[DFT-HSE06] Cu2GeSe3 (#44), same cell size and shape as Cu2GeS3 (remark: doubtful): calculated VBM–CBM gap = 0.2 eV [measured: unstrained Cu2GeSe3 (monoclinic): band gap = 0.78 eV]
[DFT-PBEsol] HgZn3SeTe3 (#160): calculated VBM–CBM gap = 0.0 eV
[DFT-HSE06] intermetallic Nb4Mo (#87), -0.5% isotropic strain within the (001) plane: calculated VBM–CBM gap = 0.0 eV
[rev-vdW-DF2] Al2BNP2 (#8), same cell size and shape as Ga2BNP2: calculated VBM–CBM gap = 0.5 eV
[RS-DDH] Fr2Mn2BrCl5 (Amm2), +1.6% uniaxial strain along [100] (remark: not the ground state): calculated VBM–CBM gap = 5.8 eV
[HSE03] TiMnTe4 (titanium manganese telluride) (#164), shear strain of +0.75% between the [11-20] and [0001] directions: calculated VBM–CBM gap = 0.0 eV
[r2SCAN50] Hg4SSeTe2 (Amm2): calculated VBM–CBM gap = 2.1 eV
[DFT-r2SCAN] Co2N (cobalt nitride) (#58), +2.4% isotropic strain within the (001) plane: calculated VBM–CBM gap = 0.0 eV